{"compound": "a-InGaZnO4 (cooling rate 3 K/ps)", "system": "In atom (neighbours O at 2.07, 2.10, 2.18, 2.20 and 2.21 Å; nearest metal Zn at 2.98 Å; 4.49 Å from the defect) at an O vacancy (charge +1; the missing O was bonded to 1 In, 1 Ga and 2 Zn; nearest metals Ga at 1.8 Å, Zn at 1.9 Å, In at 2.5 Å, Zn at 2.8 Å and Ga at 3.6 Å)", "method": "HSE06 on r2SCAN geometries", "remark": "a learned potential made the glass; it may ionize in a larger cell; this form is never the stable one in HSE06", "net s spin on the atom (in its PAW sphere) [electrons]": 0.005, "net p spin on the atom (in its PAW sphere) [electrons]": 0.003, "net d spin on the atom (in its PAW sphere) [electrons]": 0.001}